Q: What does HSE06 give for W on Ge's site in rutile GeO2 [P42/mnm] (charge +1, spin 1/2, about D2h symmetry, nucleus: Ge with 6 O at 1.87 to 1.94 Å, 3.47 Å from the atom with the most spin, mean of 4 alike)?
A: The nuclear quadrupole coupling constant CQ of ⁷³Ge is 18.6 MHz, the quadrupolar asymmetry parameter ηQ is 0.74, the net spin within the atom's Voronoi cell is 0.005 electrons, the s-orbital spin population in the atom's PAW sphere is 0.003 electrons, the site-projected net spin of p character (PAW sphere) is 0.003 electrons and the integrated d spin density inside the atomic PAW sphere is 0.001 electrons.

Q: What does HSE06 give for the nitrogen-germanium pair (N(O)–Ge(Y)) in bixbyite yttrium(III) oxide (charge +1, spin 1/2, on the Y site with 6 O at a mean 2.28 Å, about C1 symmetry, nucleus: Ge with 3 O at 1.82 to 1.83 Å and 1 N at 1.86 Å, part of the defect, 1.86 Å from the atom with the most spin)?
A: The nuclear quadrupole coupling constant CQ of ⁷³Ge is 37.1 MHz, the quadrupolar asymmetry parameter ηQ is 0.38, the net spin within the atom's Voronoi cell is -0.009 electrons, the s-orbital spin population in the atom's PAW sphere is -0.007 electrons, the site-projected net spin of p character (PAW sphere) is -0.010 electrons and the integrated d spin density inside the atomic PAW sphere is 0.004 electrons.